thermal ALD of HfSi on Si-terminated HfSi(210) (axes b < c < a) from Hf(CH3O)(MeCp)2(CH3), then SiH2Cl2, doses: 10 Pa for 2 s then 100 Pa for 10 s, with 5 s purges by a mean-field microkinetic model on optB88-vdW//rev-vdW-DF2 (worse than guessing on published processes) (remark: this model missed its lab check; the model has no sink for the precursor's carbon, so any that stays limits growth; no growth of HfSi, with solid SiC favoured; that may be false, as this functional puts deposition too far uphill) -> net GPC (Hf, 100 °C) 0.00 atoms/nm², net GPC (Si, 100 °C) 0.00 atoms/nm², net GPC (Hf, 200 °C) 0.00 atoms/nm², net GPC (Si, 200 °C) 0.00 atoms/nm², net GPC (Hf, 300 °C) 0.00 atoms/nm², net GPC (Si, 300 °C) 0.00 atoms/nm²
gaseous InBr2I, name: dibromoiodoindium by binary-encounter-Bethe (BEB) theory on G0W0 levels//ωB97X-D3(BJ) (remark: not checked against measurements) -> k$_{iz}$ (Maxwellian, T$_e$ = 2 eV) 6.4e-16 m³/s, k$_{iz}$ (Maxwellian, T$_e$ = 3 eV) 5.2e-15 m³/s, k$_{iz}$ (Maxwellian, T$_e$ = 5 eV) 3.2e-14 m³/s, k$_{iz}$ (Maxwellian, T$_e$ = 10 eV) 1.5e-13 m³/s
wurtzite CdSe (P6$_3$mc, hexagonal), Pt$_{i}$ by DD-RSH-CAM -> nearest-neighbour Pt–Se distance, charge state +2 2.48 Å, nearest-neighbour Pt–Se distance, charge state +1 2.36 Å, nearest-neighbour Pt–Se distance, charge state 0 2.39 Å
calcium-doped tetragonal ZrO$_2$ (space group P42/nmc) with Ca on 6.25% of its cation sites and compensating vacancies on 3.12% of its O sites, clamped to the polar phase's (001) plane at +2% biaxial strain, in its own lowest orientation, one quasi-random Zr30Ca2O62 cell by HSE06 on r2SCAN+rVV10 geometries (remark: not checked against measurements; the tetragonal cell is distorted, and is tetragonal only on average) -> calculated bandgap energy (counting any defect levels) 5.36 eV
amorphous HfO2 on monolayer MoS2, S atom (bonded to 3 Mo at 2.35 to 2.36 Å; 3.1 Å from the defect's centre; 1.6 Å into the monolayer MoS2 from the other interface) at an S vacancy (charge +1; spin moment 1 μB; 1.5 Å into the monolayer MoS2 from the interface) in a stack by HSE06 on HSE06+D3(BJ) geometries (remark: one small model of the interface) -> IAO-derived net atomic charge q(S) in the ground state -0.14 e
corundum (Al$_2$O$_3$), Cl$_{O}$-Ge$_{Al}$ associate, charge -1, spin 1/2, about C1 symmetry, nucleus: Al with 6 O at 1.87 to 2.06 Å, 2.82 Å from the atom with the most spin by r2SCAN on HSE06 geometries -> aluminum-27 nuclear quadrupole coupling eQV_zz/h 2.80 MHz, site spin magnetisation (Voronoi-cell integration) 0.064 electrons
aqueous conversion of [AsO2(HPO4)(OH)]²⁻ (tetrahedral, singlet, ligand bound by 1 phosphoryl O, protonated at phosphoryl O) to [AsO(HPO4)(OH)3]²⁻ (trigonal bipyramidal, singlet, ligand bound by 1 phosphoryl O, protonated at phosphoryl O), balanced by liquid water; ligand, in any protonation state: phosphate by LC-ωPBE-D3(BJ)/SMD//B3LYP-D4 with no outer waters (remark: not checked against measurements) -> standard free energy change ΔG° at 25 °C 24.2 kJ/mol
cubic La$_2$O$_3$ (Ia$\bar{3}$, cubic), Sb$_{La}$, on the 8a site with 6 O neighbours at a mean 2.45 Å, with the pure elements as reservoirs by DFT-HSE06 (remark: a hybrid suits this metal reservoir poorly; not checked against measurements) -> midgap formation energy 5.86 eV, stable charge state q at midgap E$_F$ 2 e, defect formation energy of the +2 charge state for E$_F$ at the valence band edge 0.92 eV, defect formation energy of the 0 charge state for E$_F$ at the valence band edge 6.32 eV, defect formation energy of the -2 charge state for E$_F$ at the valence band edge 14.20 eV
amorphous Ga-Zn mixed oxide with a molar Ga-to-Zn ratio of 2:1, O atom (of a hydroxyl; neighbours Zn at 1.98 Å (which has 4 O), Ga at 2.03 Å (5 O); H at 0.968 Å; 0.97 Å from the defect) at interstitial H (charge +1; as a hydroxyl; nearest metals Zn at 2.3 Å, Ga at 2.4 Å, Zn at 2.8 Å, Ga at 3.0 Å and Ga at 3.1 Å), 1 eV broadening, energy scale calibrated to ZnO's measured peak by r2SCAN with a full core hole (remark: such values missed their lab check; a learned potential made the glass) -> O K-edge absorption threshold (taken at a cross-section of 0.25 Mb) 533.38 eV, center of mass of the O K-edge XAS spectrum between 528 and 548 eV 539.58 eV, position of the 1st of 3 absorption peaks at the O K edge 535.5 eV, position of the 2nd of 3 oxygen K-edge absorption peaks 540.1 eV, energy position of peak 3 of 3 in the O K-edge absorption spectrum 545.2 eV
reaction [CH3][N]1[Si]2[N]([CH3])[C]12[CH3]* → cyclo[C(CH3)(NCH3)N(CH3)Si]* on Ni/Si-terminated NiSi(010) (axes b < a < c) by RPBE//rev-vdW-DF2 (remark: further bonds break past the saddle; the top lies below the separated reactants or products) -> transition-state energy relative to the adsorbed reactant 0.35 eV
amorphous In-Ga-Zn-O (In:Ga:Zn = 1:3:2), O atom (neighbours Ga at 1.83 Å (which has 4 O), Ga at 1.90 Å (4 O), In at 2.26 Å (6 O)), defect-free, quenched sample 7, 1 eV broadening, energy scale calibrated to ZnO's measured peak by r2SCAN with half a core hole (remark: not checked against measurements; a learned potential made the glass) -> O K-edge absorption cross section at the 1st of 4 peaks 1.14 Mb, σ$_{peak}$ (O K-edge, 2nd of 4 peaks) 1.13 Mb, maximum cross-section of the 3rd of 4 peaks in the O K-edge absorption spectrum 0.86 Mb, absolute height of the 4th of 4 oxygen K-edge XAS peaks 0.42 Mb
adsorbate-free Ir(111), C atom (bonded to N and 3 C; one of 2 alike) of intact adsorbed W(NtBu)2(NMe2)2, coverage 0.63 per nm² by r2SCAN ΔSCF on r2SCAN+rVV10 geometries (remark: its lab check passed, but had no case like this; a charge-transfer final state, so the main line may lie higher) -> C 1s binding energy (referenced to the Fermi level, calibrated to one measured line) 286.10 eV
shorted capacitor of tetragonal (P4mm) BaTiO$_3$ (001) on SrO-ended SrRuO$_3$(001) and under Pt(001), 17 cation planes thick, ending in TiO2, cubic perovskite SrRuO3 and fcc Pt strained to fit the film, abrupt single-domain model, polarized away from the top interface by r2SCAN+rVV10 (remark: not checked against measurements) -> through-thickness strain in the middle of the film relative to bulk strained to the same in-plane lattice -0.1 %, avg. out-of-plane polar cation–anion offset (bulk) 0.14 Å
GaAs (F$\bar{4}$3m, cubic), Mn solute atom at an Ga lattice site, coherent TB on (111),, a rotation twin, charge -1, relative to its site in the bulk on the polar fault's lower-energy side by r2SCAN (VASP) (remark: not checked against measurements; uncertain by about 0.005 eV from the potential step across the fault) -> site energy at 1.2 Å from the fault center toward the anion face (hexagonal stacking) -0.021 eV, E$_{site}$ at d = 2.0 Å from the fault center (cation-face side, cubic layer) 0.000 eV, relative defect energy ΔE at a cubic (k) site 4.5 Å from the fault mid-plane towards the anion-polar face -0.002 eV, E$_{site}$ at d = 5.3 Å from the fault center (cation-face side, cubic layer) 0.003 eV
HfSi$_2$ (Cmcm, orthorhombic), suspended (010)-oriented film, 1.7 nm in thickness,, 11 atomic layers, both faces Si-terminated and cut 2.10 Å above the next Hf layer, 300 K, current along [100] by RPBE on rescaled r2SCAN geometries (remark: not checked against measurements) -> ballistic Landauer conductance per unit width at μ − E$_F$ = -0.2 eV 13.1 G₀/nm, ballistic Landauer conductance per unit width at μ − E$_F$ = -0.1 eV 12.8 G₀/nm, ballistic Landauer conductance per unit width at μ − E$_F$ = +0.1 eV 12.1 G₀/nm, ballistic Landauer conductance per unit width at μ − E$_F$ = +0.2 eV 11.8 G₀/nm
vacant O site near the interface of SiO$_2$ on 4H-SiC (0001) and (000-1), 1.2 Å into the amorphous SiO2 from interface 2, the C face, (000-1), of 4H-SiC against SiO2, total charge 0, reaction: Si-Si + H2O → Si-OH + H-Si by DFT-HSE06 (remark: one path at one site in one model; the top is that of the reactants' approach, before the bond breaks; the bond breaks after this top; not checked against measurements) -> forward energy barrier 0.09 eV, activation energy of the reverse reaction 2.30 eV